Calculated properties

## CaF2-type Al2Pt, +2% biaxial strain in the (001) plane
PET-OMAD-S (machine-learned potential) results
lowest optical phonon at the zone centre (negative if imaginary): 227.0 cm⁻¹

## NiPtCsF6 (Imma)
PBE+U results
net magnetic moment: 0.19 μB per atom